First-principles data

Mn3FeCo4 (space group P4/mmm, #123) by r2SCAN → V/N 11.5 Å³/atom
Ni3SnSe2S2 (space group C2, #5) by r2SCAN → first-neighbor distance r(Ni–S) 2.20 Å, first-neighbor distance r(Ni–Se) 2.35 Å, first-neighbor distance r(Sn–S) 2.49 Å
BiIn2SbTe4 (space group P2/m) by r2SCAN+rVV10 → imaginary dielectric function ε2 (interband only) at 3 eV 12, imaginary dielectric function ε2 (interband only) at 5 eV 2.2
TbCo2Ge2 (space group I4/mmm, #139) by r2SCAN → intensity reflection coefficient at 450 nm 42 %, intensity reflection coefficient at 550 nm 42 %, intensity reflection coefficient at 633 nm 44 %, intensity reflection coefficient at 650 nm 45 %
C8H17Cl4N3O4Sn (space group Ima2) by r2SCAN+rVV10 shifted to the HSE06 gap → direct optical absorption onset E_onset at 1 μm⁻¹ 5.22 eV, theoretical E_onset − Eg 0.10 eV, direct optical absorption onset E_onset at 10 μm⁻¹ 6.21 eV, absorption coefficient at 589 nm from direct transitions 0.00 per μm, ideal solar cell efficiency η (thickness L = 0.5 μm, direct absorption) 0.0 %
Au6InSn (space group P4/mmm, #123), 119Sn Mössbauer parameters by r2SCAN → δIS (Sn, rel. to CaSnO3 or SnO2) 2.20 mm/s, ΔEQ(Sn) -0.14 mm/s, principal EFG component Vzz at the Sn site 1.72 ×10²¹ V/m², Sn quadrupolar asymmetry parameter ηQ 0.00
Zr3Ni4 (space group R-3, #148) by r2SCAN → intensity reflection coefficient at 450 nm 52 %, intensity reflection coefficient at 550 nm 53 %, intensity reflection coefficient at 633 nm 52 %, intensity reflection coefficient at 650 nm 53 %
Pd2ZnIn (space group P4/mmm, #123) by r2SCAN → first-neighbor distance r(Pd–In) 2.74 Å, first-neighbor distance r(Pd–Zn) 2.74 Å
Mn2Ru (space group Cmcm, #63) by r2SCAN → Mn 3d partial density of states at the Fermi level per eV per Mn atom 0.22, Ru 4d partial density of states at the Fermi level per eV per Ru atom 0.42
TiNi3Pt4 (space group I4/mmm, #139) by r2SCAN → first-neighbor distance r(Ni–Pt) 2.62 Å, first-neighbor distance r(Ti–Pt) 2.66 Å
CuNiFe4O8 (space group C2/m, #12) by r2SCAN+U → number of electrons in occupied 3d states per Cu atom 9.2, occupied Cu 3d band center relative to the valence band maximum -3.61 eV, number of electrons in occupied 3d states per Ni atom 8.2, occupied Ni 3d band center relative to the valence band maximum -2.90 eV, number of electrons in occupied 3d states per Fe atom 5.7, occupied Fe 3d band center relative to the valence band maximum -6.04 eV
Sr2MnCrO6 (space group P4/mmm, #123) by r2SCAN+U → V/N 11.1 Å³/atom
Ag2HgGeO4 (space group Fmm2) by HSE06 with spin–orbit coupling → electron effective mass along the lightest direction 0.18 m0, electron effective mass along the heaviest direction 0.34 m0, electron effective mass mn* (density of states) 0.27 m0, conduction band effective density of states Nc at 300 K 3.5e+18 cm^-3, mh* 2.6 m0, mh* in the lightest direction 1.9 m0
CaMnCuAs2 (space group I-4m2, #119) by r2SCAN → Ca atomic magnetic moment μ(Ca) 0.05 μ_B, Mn atomic magnetic moment μ(Mn) 3.77 μ_B, As atomic magnetic moment μ(As) -0.07 μ_B
CaP4 (space group P21/c) by r2SCAN shifted to the HSE06 gap → refractive index n (λ → ∞) 2.80, electronic part of the relative permittivity (εel) 7.82, refractive index n (λ = 589 nm) 3.23, long-wavelength birefringence 0.271, birefringence (λ = 589 nm) 0.520, direct optical absorption onset E_onset at 1 μm⁻¹ 1.81 eV
Sc2MgPd (space group P4/mmm, #123) by r2SCAN → imaginary dielectric function ε2 (interband only) at 3 eV 6.8, imaginary dielectric function ε2 (interband only) at 5 eV 11